manganese monoantimonide, (10-10)-cut slab, about 10 Å thick, with Bi for the outermost Sb | WC | electronic DOS in a window of about ±0.2 eV centered on the Fermi energy: 0.647 states/eV per atom | degree of spin polarisation around E_F: 7.53 % | maximum site-projected spin moment: 3.279 μB
FeB-type zirconium monogermanide(100) slab, 14.2 Å film | DFT (PBEsol) | electronic DOS in a window of about ±0.2 eV centered on the Fermi energy: 0.522 states/eV per atom
Ni3P2Cl2(010) slab in C2/m, 7.9 Å film | DFT (PBE) | electronic DOS in a window of about ±0.2 eV centered on the Fermi energy: 0.394 states/eV per atom
zirconium(IV) telluride in P-3m1, 2D form, 4 layers | DFT (LDA) | electronic DOS in a window of about ±0.2 eV centered on the Fermi energy: 0.340 states/eV per atom
PtSeTe in Cm | rev-vdW-DF2 | electronic DOS in a window of about ±0.2 eV centered on the Fermi energy: 0.360 states/eV per atom
Pt3Al in Pm-3m, (111) surface, 4.5 Å film | DFT (PBEsol) | electronic DOS in a window of about ±0.2 eV centered on the Fermi energy: 0.951 states/eV per atom
HfZr2N3 in P-3m1, (10-10) surface, 8.3 Å film | optB88-vdW | electronic DOS in a window of about ±0.2 eV centered on the Fermi energy: 0.506 states/eV per atom
TiNbGe4(110) slab in F222, 6.5 Å film | DFT (LDA) | electronic DOS in a window of about ±0.2 eV centered on the Fermi energy: 0.526 states/eV per atom